{"compound": "bare (111)-oriented copper surface", "system": "surface Cu atom (bonded to 9 Cu, and to N of the adsorbate; 0.1 Å above the adsorbate-free surface's top heavy atom; one of 2 alike) beside intact adsorbed NF2, coverage = 1.14/nm2", "method": "r2SCAN ΔSCF on r2SCAN+rVV10 geometries", "remark": "its lab check passed, but had no case like this", "Cu 2p3/2 XPS peak position on a Fermi-referenced binding-energy scale calibrated with one measured line [eV]": 932.67, "Cu 2p3/2 BE shift from the substrate signal [eV]": -0.13, "initial-state contribution to the Cu 2p3/2 core-level shift relative to the substrate peak [eV]": 0.03, "final-state contribution to the Cu 2p3/2 core-level shift relative to the substrate peak [eV]": -0.16}